Simulation summary

| Formula | Space group | Case | Functional | Result |
|---|---|---|---|---|
| LaTiSi3 | No. 194 | - | PET-OMAD-S (machine-learned potential) | cell volume per atom 18.5 Å3/atom |
| InAl3Ga3P4Sb3 | No. 8 | biaxially strained by -1.5% in the (001) plane | HSE | softest optical mode frequency at q = 0 (negative if unstable) 40.60 cm-1 |